crystal  system  method  remark  result
gas-phase reaction SiBr4 + H2O → SiBr3(OH) + HBr  -  PBE0-D3(BJ)  not checked against measurements; the barrier from the reactants' complex may be much higher  activation enthalpy at 298 K (one step, from separated reactants) 73.7 kJ/mol; activation entropy at 298 K and 1 bar (one step, from separated reactants) -137 J/(mol K)
the gas-phase reaction Se(OEt)2 → SeH(OEt) + MeCHO  -  PBE0-D3(BJ)  not checked against measurements  activation enthalpy at 298 K (one step) 170.6 kJ/mol; activation entropy at 298 K and 1 bar (one step) -7 J/(mol K)
the gas-phase reaction InMe2(OiPr) + NH3 → InMe(NH2)(OiPr) + CH4  -  ωB97M(2)//PBE0-D3(BJ)  not checked against measurements; the barrier from the reactants' complex may be much higher  activation enthalpy at 298 K (one step, from separated reactants) 89.2 kJ/mol
gas-phase reaction Ti(MeCp)(OtBu)3 → Ti(MeCp)(OH)(OtBu)2 + Me2C=CH2  -  ωB97M-V//PBE0-D3(BJ)  not checked against measurements  activation enthalpy at 298 K (one step) 228.5 kJ/mol; Gibbs energy of activation at 298 K and 1 bar (one step) 227 kJ/mol; Gibbs energy of activation at 500 K and 1 bar (one step) 226 kJ/mol; Gibbs energy of activation at 700 K and 1 bar (one step) 224 kJ/mol
the gas-phase reaction Al(N(CH3)2)(C2H5)2 → AlH(N(CH3)2)(C2H5) + C2H4  -  r2SCAN-D4//PBE0-D3(BJ)  the same calculation in ωB97M-V missed its lab check on main-group barriers  activation enthalpy at 298 K (one step) 142.1 kJ/mol
the gas-phase reaction MoCl5 + Si(OH)(NH2)3 → Mo(OSi(NH2)3)Cl4 + HCl  second reactant: a molecular model of a silanol on nitride; surface modeled: silicon nitride  ωB97M-V//ωB97X-D3(BJ)  not checked against measurements  activation enthalpy at 298 K (from separated reactants, doublet path) -14.7 kJ/mol
gas-phase reaction BiH3 + NH3 → BiH2(NH2) + H2  -  CCSD(T)//PBE0-D3(BJ)  not checked against measurements; the barrier from the reactants' complex may be much higher  activation enthalpy at 298 K (one step, from separated reactants) 181.7 kJ/mol
gas-phase addition reaction of WOF₄ with N₂H₄ giving W(NH₂NH)(OH)F₄  -  r2SCAN-D4//ωB97X-D3(BJ)  not checked against measurements  activation enthalpy at 298 K (from separated reactants, singlet path) 17.9 kJ/mol